First-principles data

TASK gives a sheet of Ga2TeSe [Pnma] (1 layer) an E_vac − E_VBM of 5.65 eV.
r2SCAN+rVV10 gives a (10-11)-oriented surface of CaTiO3 [R-3, #148] (4.4 Å slab) an E_vac − E_VBM of 5.17 eV.
r2SCAN+D3(BJ)-ATM gives a (1 0 0)-oriented surface of TiSiO4 [P-421m, #113] (8.7 Å slab) an E_vac − E_VBM of 8.00 eV.
HSE06 gives the (010) surface of Ga5P3As2 [Imm2] (9.8 Å film) an E_vac − E_VBM of 5.64 eV.
r²SCAN predicts that the (11-20) surface of SrBi2O6 [P-31m] (5.6 Å film) has an E_vac − E_VBM of 7.43 eV.
HSE06 gives a (0 1 0)-oriented surface of Sc2BiSbO8 [Cmmm, #65] (10.4 Å slab) an E_vac − E_VBM of 8.41 eV.
HSE12s gives a (1 1 0)-oriented surface of Rb2KOCl [Cmcm, #63] (11.8 Å slab) an E_vac − E_VBM of 2.75 eV.
rVV10 predicts that a sheet of AlB2N3 [P63/mcm] (5 layers) has an E_vac − E_VBM of 5.40 eV.
r2SCAN+D3(BJ) gives a sheet of SnSSe [P63mc] (4 layers) (remark: doubtful) an E_vac − E_VBM of 6.67 eV.
r2SCAN+SOC predicts that a (0 0 1)-oriented surface of SrAg2GeS4 [I222, #23] (3.8 Å slab) has an E_vac − E_VBM of 5.76 eV.
rVV10 gives a freestanding sheet of WTe2 [P-6m2, #187] (thickness 1 layer) an E_vac − E_VBM of 4.82 eV.
HSE06 gives a (11-20)-oriented surface of SnSi8C [R3m, #160] (3.8 Å slab) an E_vac − E_VBM of 5.44 eV.
PBEsol gives a (10-10)-oriented surface of β-Be3N2 (4.9 Å slab) an E_vac − E_VBM of 5.12 eV.
MS2 predicts that the (001) surface of B-Ta2O5 [C2/c] (8.0 Å film) has an E_vac − E_VBM of 8.48 eV.
HSEsol predicts that the (100) surface of InAlS2 [C2] (15.0 Å film) has an E_vac − E_VBM of 5.00 eV.
r2SCAN+rVV10 gives a (1 0 0)-oriented surface of Al5P4Sb [I-4, #82] (13.3 Å slab) an E_vac − E_VBM of 5.12 eV.